DFT results

hydrogen interstitial in a-Ga<sub>2</sub>O<sub>3</sub>, site mean by HISS (remark: a learned potential made the glass; not checked against measurements) => transition level (+/−) below E<sub>c</sub> 0.33 eV, E<sub>C</sub> − ε(+1/-1) after any downhill hop in each charge state 0.32 eV, E<sub>CBM</sub> − ε(+1/-1) (hydride only for q = -1) 0.22 eV